crystal; symmetry; system; theory; remark; result
Fe8Ga; I4/mmm; neutral Ga-on-Fe antisite (14-fold site), 27-atom cell, Ga-rich; HSE06; doubtful: it includes the strain energy of another functional's geometry; defect formation enthalpy ΔHf -0.07 eV
epsilon-Fe5Al8; -; Fe-site Ti (12-fold site), substituted fraction x = 1/10; PBEsol+DMFT; -; "long-time d-shell moment in the paramagnet (maximum over sites) 1.466 μB; largest instantaneous d-shell magnetic moment 2.164 μB"
Be3HgZn2Te6; P3m1; P substituting for Te (next to 3 Be and 1 Zn), 1 in 18; LDA; doubtful: it includes the strain energy of another functional's geometry; energy of substitution 0.86 eV
rosiaite (PbSb2O6); -; -; r2SCAN; -; "elastic modulus C44 41.26 GPa; VRH Poisson's ratio 0.304; longitudinal sound velocity vl (polycrystalline) 5.011 km s⁻¹; transverse wave speed cT in a polycrystalline solid 2.660 km s⁻¹; θD^el 361.2 K"
rocksalt ThC; -; (001) surface, 5.3 Å thin film; PBEsol; -; vacuum work function 2.63 eV
CrRu3; P-6m2; -; SevenNet-l3i5 (machine-learned potential); -; cell volume per atom 13.7 Å³ per atom
Ag2Al6AsP3Te4; Fmm2; -; PET-OMat-S (machine-learned potential); -; formation enthalpy -0.43 eV atom⁻¹
InAl5As6; R3; neutral As vacancy (site 1 of 4), 24-site supercell; HSE06; -; "calculated HOMO-LUMO gap 0.000 eV; maximum spin magnetic moment on a single atom 0.081 μB"
Hf3Cu4Si2; P-62m; neutral Si vacancy, 27-site supercell; HSE06; -; mean density of states in a window of roughly ±0.4 eV centred on EF 0.345 states/eV per atom
Ni4In3Bi3; Pm; Ni-site Mn (site 3 of 4), 12.5% Mn doping; AM05; -; "mean density of states in a window of roughly ±0.4 eV centred on EF 0.630 states/eV per atom; spin polarization around the Fermi energy -8.11 %; total spin moment per cell 3.413 μB; maximum spin magnetic moment on a single atom 3.511 μB"
TaNb14Rh; P4/mmm; neutral Nb vacancy (site 5 of 5), 32-site supercell; HISS; -; mean density of states in a window of roughly ±0.4 eV centred on EF 0.876 states/eV per atom
LiAgHgBr4; I-4; -; PBEsol; -; calculated band-gap energy 1.58 eV